Crystal; Case; Functional; Remark; Result
Cu_Si at the coincidence-site-lattice interface between Si-terminated NiSi2(111) and N-terminated TiN(111); substituting for Si 2.0 Å from the interface plane, one solute atom per 0.88 nm², matched at 7:12 surface cells, rotated by 10.9°, TiN strained by -2.8% and -2.8%; r²SCAN; "not checked against measurements; an idealized interface, with no sites tried inside the TiN"; segregation energy from a substitutional site in bulk NiSi2 (negative if bound) 0.70 eV
B substituting for Si at the Σ3 (111)[1-10] symmetric tilt grain boundary in fluorite NiSi2; substituting on the most open Si site, one solute atom per 0.88 nm²; r²SCAN; not checked against measurements; segregation energy from a substitutional site in bulk NiSi2 (negative if bound) 0.48 eV
Ni_Si at the coincidence-site-lattice interface between Si-terminated NiSi2(111) and O-terminated α-quartz SiO2(0001); substituting for Si 3.5 Å from the interface plane, one antisite atom per 0.88 nm², matched at 7:4 surface cells, rotated by 19.1°, SiO2 strained by 2.4% and 2.4%; r²SCAN; "not checked against measurements; an idealized interface, with no sites tried inside the SiO2; the partner has distorted"; segregation energy from a substitutional site in bulk NiSi2 (negative if bound) 0.97 eV
Cl-for-Si substitution at the Si-terminated NiSi2(111)/Ta-terminated TaN(0001) (WC-type) CSL interface; one solute atom per 0.88 nm², matched at 7:12 surface cells, rotated by 10.9°, TaN strained by -1% and -1%; r²SCAN; "not checked against measurements; an idealized interface, with no sites tried inside the TaN"; segregation energy from a substitutional site in bulk NiSi2 (negative if bound) (most stable site) -1.11 eV